Simulation summary

With PBEsol+DMFT, we obtain for SrVAsO₆ in P312, trigonal a highest long-lived on-site d-electron moment in the paramagnetic (PM) phase of 0.000 μB and a largest instantaneous d-shell magnetic moment of 1.427 μB. Calculations on K₂ZnSnSe₄ in I4̄2m, tetragonal with AM05 yield an enthalpy of formation of -0.86 eV atom⁻¹. With PET-OMat-S (machine-learned potential), we obtain for Nb₅WCo₄ in P4/mmm, tetragonal (remark: doubtful: it relaxed to a cell whose proportions differ from the given one's by over 8%) a lowest zone-center optical phonon frequency (negative if imaginary) of 51.65 cm-1. Calculations on Bi₂Ge₂O₇ in C2/m, monoclinic with PBEsol yield an enthalpy of formation of -1.56 eV atom⁻¹. Calculations on Sc₂STe₂ in R3̄m, rhombohedral with r2SCAN+rVV10 (remark: doubtful: the gap is so narrow that the bands may be crossed or inverted) yield a computed lowest direct band-gap energy E_dir of 1.065 eV. Calculations on Hf₂Ir₂Co₂InGa in P4̄m2, tetragonal with PET-OMat-S (machine-learned potential) yield a mean atomic volume of 16.0 Å3/atom. With LDA, we obtain for BaMgCu2P2 in P-3m1 (-1.5% biaxial strain in the (10-10) plane) a computed energy band gap of 0.00 eV. With TASK, we obtain for Cu₂InGaS₄ in I4̄2m, tetragonal (under 1.5 GPa) a computed energy band gap of 1.20 eV.